Computed values

crystal  case  method  remark  result
F-Si(100) surface (2×1, 1 F on each dimer atom)  etch step (*Si)2(*SiF)SiF + HF(g) → (*Si)(*SiF)SiF2 + *SiH (HF breaking the Si-Si back bond; doped with P; P in place of a subsurface Si, two bonds from the site), computational cell spanning 1.18 nm² in the surface plane  RPBE//r2SCAN+rVV10  not checked against measurements; a state is metallic, and so sensitive to the k-mesh  reactant adsorption energy (negative if bound) -0.01 eV; reaction energy from separated reactants to product at the most favorable site found -0.28 eV
α-cristobalite SiO2(101) with 4.9 single silanols per nm²  reaction O-AlCl2* + OH → O-AlCl(OH)* + Cl (ligand's substitution by a radical; following O-H* + AlCl3 → O-AlCl2* + HCl; the grafted Al is bonded to one O and one OH of the surface), 1.63 nm² cell  rev-vdW-DF2//r2SCAN+rVV10  not checked against measurements; an electron probably moves on adsorption; the surface has already gained unpaired spins  reactant adsorption energy (negative if bound) -1.37 eV